First-principles data

formula & space group & method & result \\
\hline
C3 O3 Rb1 & C2/m, no. 12 & r2SCAN meta-GGA & high-frequency dielectric constant 3.49; phonon contribution to the static permittivity 4.65; refraction index 1.87; Δn 0.502; reflectivity below the band gap 0.091; electronic polarizability 10.6 Å³ per formula unit \\
Cu2 S3 Si1 & Imm2, no. 44 & HSE06 hybrid DFT & high-frequency dielectric constant 6.77; refraction index 2.60; Δn 0.046; reflectivity below the band gap 0.198; electronic polarizability 16.4 Å³ per formula unit \\
Al1 Ga2 N3 & Imm2, no. 44 & HSE06 hybrid DFT & high-frequency dielectric constant 4.81; refraction index 2.19; Δn 0.003; reflectivity below the band gap 0.140; electronic polarizability 8.86 Å³ per formula unit \\
Ag1 O4 Pd1 Rh1 & Imma, no. 74 & r2SCAN meta-GGA & high-frequency dielectric constant 15.8; phonon contribution to the static permittivity 3.74; refraction index 3.98; Δn 0.417; reflectivity below the band gap 0.358; electronic polarizability 17.1 Å³ per formula unit \\
Ga1 O3 V1 & Cmcm, no. 63 & HSE06 hybrid DFT & high-frequency dielectric constant 4.48; refraction index 2.12; Δn 0.073; reflectivity below the band gap 0.128; electronic polarizability 6.47 Å³ per formula unit \\
CuCrP2Se6 & C2 & r2SCAN+rVV10 and PBEsol+U & high-frequency dielectric constant 16.0; refraction index 4.00; Δn 1.723; reflectivity below the band gap 0.360; electronic polarizability 44.1 Å³ per formula unit; maximum polar LO phonon wavenumber 490 cm^-1 \\
Ca1 Lu2 O4 & Fd$\bar{3}$m, no. 227 & r2SCAN meta-GGA & high-frequency dielectric constant 3.58; phonon contribution to the static permittivity 9.34; refraction index 1.89; Δn 0.000; reflectivity below the band gap 0.095; electronic polarizability 11.6 Å³ per formula unit \\
Cr1 O4 Tl2 & C2/m, no. 12 & HSE06 hybrid DFT & high-frequency dielectric constant 4.35; refraction index 2.09; Δn 0.115; reflectivity below the band gap 0.124; electronic polarizability 15.7 Å³ per formula unit \\